Simulation summary

1. tetragonal magnesium mercury telluride MgHgTe2 in No. 122, (110)-oriented surface, 13.7 Å thin film: DFT-HSE06 electron affinity 3.82 eV
2. AgHg2AlSe4 in I-42m, (100) surface, 6.0 Å film: DFT-HSE06 electron affinity 3.85 eV
3. orthorhombic SrYAgSTe2 in No. 63, (010)-oriented surface, 7.1 Å thin film: r2SCAN+D3(BJ) electron affinity 2.44 eV
4. tetragonal magnesium actinium oxide MgAc2O4 in No. 139, (100)-oriented surface, 7.9 Å thin film: DFT-HSE06 electron affinity 1.27 eV
5. orthorhombic Sr3SSe2 in No. 71, (010)-oriented surface, 6.1 Å thin film: BLYP electron affinity 1.67 eV
6. AgGaS2 in Pmn21, (100) surface, 7.8 Å film: DFT-HSE06 electron affinity 3.81 eV
7. monoclinic Pb2Cd2S3Te in No. 8, (010)-oriented surface, 8.2 Å thin film: DFT-r2SCAN electron affinity 3.24 eV
8. orthorhombic RbAu2PSe4 in No. 23, (010)-oriented surface, 4.0 Å thin film: GAM electron affinity 3.12 eV
9. orthorhombic InAlBP3 in No. 31, (110)-oriented surface, 10.5 Å thin film: DFT-HSE06 electron affinity 4.12 eV
10. orthorhombic strontium lead fluoride SrPb2F6 in No. 71, (100)-oriented surface, 8.3 Å thin film: DFT-r2SCAN electron affinity 1.33 eV
11. trigonal aluminum tin oxide AlSnO3 in No. 162, (11-20)-oriented surface, 5.0 Å thin film: HISS electron affinity 3.54 eV
12. AgInSeTe in Cc, (010) surface, 8.8 Å film: DFT-PBEsol electron affinity 4.32 eV
13. Nb2W2O11 in R-3m, sheet, 2 layers: rVV10 electron affinity 6.68 eV
14. orthorhombic yttrium tungsten nitride YWN3 in No. 40, (100)-oriented surface, 3.7 Å thin film: r2SCAN+SOC electron affinity 2.73 eV
15. monoclinic SnZnGe2O6 in No. 15, (001)-oriented surface, 10.6 Å thin film: vdW-DF-C09 electron affinity 3.40 eV
16. α-TeVO4, (001)-oriented surface, 12.1 Å thin film: DFT-HSE06 electron affinity 3.81 eV
17. orthorhombic cadmium mercury telluride CdHg4Te5 in No. 44, (100)-oriented surface, 9.2 Å thin film: DFT-r2SCAN (remark: doubtful: the cells may differ in a second way, such as a distortion that only some of them made, so their differences needn't come from the stated change) electron affinity 4.13 eV
18. tetragonal Li2PbGeSe4 in No. 121, (100)-oriented surface, 6.8 Å thin film: optB86b-vdW electron affinity 4.41 eV
19. monoclinic lithium beryllium nitride LiBeN in No. 14, (001)-oriented surface, 11.8 Å thin film: HISS electron affinity 2.94 eV
20. monoclinic CuSbS2 in No. 15, (110)-oriented surface, 9.8 Å thin film: SOGGA electron affinity 4.49 eV [experiment: CuSbS2 (phase not stated): electron affinity 3.43 eV (measured ionisation energy minus 300 K indirect gap, XPS and optical absorption)]
21. monoclinic In5P3As2 in No. 5, (100)-oriented surface, 9.4 Å thin film: DFT-PBEsol electron affinity 3.91 eV
22. monoclinic SrTeF6 in No. 12, (010)-oriented surface, 9.5 Å thin film: DFT-PBEsol electron affinity 3.35 eV
23. half-Heusler HfRhAs, (110)-oriented surface, 8.5 Å thin film: DFT-HSE06 electron affinity 3.62 eV
24. monoclinic Si in No. 12, (001)-oriented surface, film thickness: 12.5 Å, termination: H: HISS electron affinity 3.47 eV